[LDA] PtNi2Ga (P4/mmm): electronic density of states near the Fermi level (within about 0.2 eV) = 0.988 states/eV per atom, Fermi velocity averaged over the Fermi surface = 2.494 10⁵ m/s, spin polarization near the Fermi level = -16.80 %, largest local spin magnetic moment μ_spin = 0.192 μB
[WC] orthorhombic MoTiN2 (#59): electronic density of states near the Fermi level (within about 0.2 eV) = 0.212 states/eV per atom
[mBEEF] rhombohedral rhenium diboride (ReB2) (#166): electronic density of states near the Fermi level (within about 0.2 eV) = 0.299 states/eV per atom
[HSE06] tetragonal Al2VTi (#123): electronic density of states near the Fermi level (within about 0.2 eV) = 0.483 states/eV per atom, Fermi velocity averaged over the Fermi surface = 3.758 10⁵ m/s
[optPBE-vdW] GaGeAs (R-3m), on the lattice of GaGeSb: electronic density of states near the Fermi level (within about 0.2 eV) = 0.059 states/eV per atom
[LDA] tetragonal GaZr2Mg (#123): electronic density of states near the Fermi level (within about 0.2 eV) = 0.739 states/eV per atom
[r2SCAN] hexagonal In3Ir2Ti3 (#189): electronic density of states near the Fermi level (within about 0.2 eV) = 0.340 states/eV per atom
[WC] tetragonal In3Ag (#123) (remark: doubtful): electronic density of states near the Fermi level (within about 0.2 eV) = 0.351 states/eV per atom
[HSE06] Ni4Ga3Ge (P4/mmm): electronic density of states near the Fermi level (within about 0.2 eV) = 0.297 states/eV per atom
[rVV10] Sn2ZrSe6 (R-3), -1.2% biaxial strain in the (0001) plane: electronic density of states near the Fermi level (within about 0.2 eV) = 0.293 states/eV per atom, E_strain = 1.783 meV atom⁻¹, average in-plane stress (tensile positive) = -0.982 GPa
[HSE06] orthorhombic distrontium cuprate (Sr2CuO3) (#71), -2% biaxial strain parallel to (010): electronic density of states near the Fermi level (within about 0.2 eV) = 0.084 states/eV per atom, E_strain = 7.397 meV atom⁻¹, average in-plane stress (tensile positive) = -4.308 GPa
[LDA] trigonal AuAs (#164), cell parameters taken from PtAs: electronic density of states near the Fermi level (within about 0.2 eV) = 0.375 states/eV per atom, Fermi velocity averaged over the Fermi surface = 8.312 10⁵ m/s
[r2SCAN] tetragonal Al3NiMn2 (#123): electronic density of states near the Fermi level (within about 0.2 eV) = 0.438 states/eV per atom, spin polarization near the Fermi level = -12.50 %, largest local spin magnetic moment μ_spin = 2.892 μB
[r2SCAN] tetragonal In2Ru2LaB (#123): electronic density of states near the Fermi level (within about 0.2 eV) = 0.332 states/eV per atom, direction-averaged Drude plasma frequency = 2.627 eV, ω_p (basal plane) = 2.415 eV, ω_p ∥ c = 3.007 eV, orientation-averaged ρλ product = 30.76 10⁻¹⁶ Ω m², ρ_0λ within the basal plane = 32.67 10⁻¹⁶ Ω m²
[HISS] cubic PbNi3 (#221), cell parameters taken from Pt3Pb: electronic density of states near the Fermi level (within about 0.2 eV) = 0.211 states/eV per atom, spin polarization near the Fermi level = 46.58 %, largest local spin magnetic moment μ_spin = 0.782 μB
[r²SCAN+SOC] Pd2AuAl (P4/mmm): electronic density of states near the Fermi level (within about 0.2 eV) = 0.293 states/eV per atom, Fermi velocity averaged over the Fermi surface = 8.284 10⁵ m/s